crystal	space group	case	method	result
BaAl2Te4	I422, tetragonal	temperature: 300, carriers: electrons, doping: 19	r²SCAN	ε_∞ (AMSET input) 6.2
iodine monochloride	P2_1/c, monoclinic	-	r²SCAN+D4	net magnetic moment μ 0.0 Bohr magnetons per atom